Na2BiSbO6 (R3), -0.5% biaxial strain in the (0001) plane | PBE+D3(BJ) (remark: doubtful) | harmonic mean of the directional hole effective masses: 6.094 m_0
BeCdZnS3 (P3m1) | DFT-PBE | harmonic mean of the directional hole effective masses: 0.507 m_0 | Voigt–Reuss–Hill shear modulus: 27.97 GPa | Hill Young's modulus EH: 73.59 GPa | elastic constant C11: 99.58 GPa | elastic constant C12: 44.90 GPa
ScGaAlN₃ (I4mm, No. 107), (001) in-plane biaxial strain of -1% | MS2 | harmonic mean of the directional hole effective masses: 0.350 m_0 | strain energy: 2.901 meV per atom | average in-plane stress (tensile positive): -4.380 GPa
ordered Mg₀.₇₅Zn₀.₂₅O (Imm2, No. 44), +2% [100] uniaxial strain | rSCAN | harmonic mean of the directional hole effective masses: 1.974 m_0
GeZrO4 (P-4m2) | DFT-PBE (remark: doubtful) | harmonic mean of the directional hole effective masses: 1.633 m_0
ZrSiC₂ (P6₃mc, No. 186) | DFT-PBEsol | harmonic mean of the directional hole effective masses: 0.201 m_0
ZnTlGaO₄ (R3m, No. 160) | vdW-DF-cx (remark: doubtful) | harmonic mean of the directional hole effective masses: 1.964 m_0
Li₂CaTa₂O₇ (I4/mmm, No. 139) | DFT-r2SCAN | harmonic mean of the directional hole effective masses: 1.609 m_0
PbGe₂SiO₈ (P2, No. 3) | DFT-PBEsol (remark: doubtful) | harmonic mean of the directional hole effective masses: 2.226 m_0
WMoSe4 (P-6m2), +1% biaxial strain in the (0001) plane | DFT (LDA) | harmonic mean of the directional hole effective masses: 0.818 m_0
ordered Mg₀.₈Hg₀.₂Te (Imm2, No. 44) | DFT-PBE | harmonic mean of the directional hole effective masses: 0.535 m_0 | Voigt–Reuss–Hill shear modulus: 12.58 GPa | Hill Young's modulus EH: 33.61 GPa | Poisson's ratio (Hill): 0.336 | aggregate compressional wave velocity VP: 3.381 km s⁻¹
KRbInLiCl6 (F-43m) | PBEsol+D3 (remark: doubtful) | harmonic mean of the directional hole effective masses: 1.342 m_0
CaCdS₂O₈ (Amm2, No. 38), +1.2% [100] uniaxial strain | DFT (LDA) (remark: doubtful) | harmonic mean of the directional hole effective masses: 3.211 m_0
Zr₂N₂S (P6₃/mmc, No. 194), +3% [11̄00] uniaxial strain | DFT-r2SCAN | harmonic mean of the directional hole effective masses: 0.495 m_0 | strain energy: 7.608 meV per atom | uniaxial stress (tension positive): 5.593 GPa
CsAuAgCl₃ (Ama2, No. 40) | DFT-PBE (remark: doubtful) | harmonic mean of the directional hole effective masses: 3.330 m_0
Li2TaNbO6 (R3), +1% uniaxial strain along [0001] | DFT-PBEsol | harmonic mean of the directional hole effective masses: 1.931 m_0 | strain energy: 0.612 meV per atom | uniaxial stress (tension positive): 2.120 GPa